Computed values

| formula | symmetry | lab value | method | result |
|---|---|---|---|---|
| La2BiAlO6 | R-3 | - | PBE | ρ_calc 7.156 g cm⁻³; mean distance to the closest neighbouring atom 2.084 angstrom; cell parameter a 5.958 angstrom; unit cell dimension c 13.81 angstrom; average distance d_avg from La to the 6 nearest atoms 2.504 angstrom |
| monoclinic ordered ZnTe0.25S0.5Se0.25 | #6 | - | PBEsol | ρ_calc 4.995 g cm⁻³; mean distance to the closest neighbouring atom 2.374 angstrom; cell parameter a 6.866 angstrom; length of lattice vector b 3.971 angstrom; unit cell dimension c 6.879 angstrom; conventional unit-cell parameter β 109.4 ° |
| orthorhombic ordered K0.5Na0.25Li0.25AuS | #44 | - | PBE | ρ_calc 5.159 g cm⁻³; mean distance to the closest neighbouring atom 2.528 angstrom; cell parameter a 5.970 angstrom; unit cell dimension c 7.881 angstrom; average distance d_avg from Na to the 4 nearest atoms 3.146 angstrom; average distance d_avg from Li to the 4 nearest atoms 2.786 angstrom |
| rock-salt ScN | Fm-3m | density = 4.2 g/cm³ | PBE | ρ_calc 4.247 g cm⁻³; mean distance to the closest neighbouring atom 2.259 angstrom; average distance d_avg from Sc to the 6 nearest atoms 2.259 angstrom |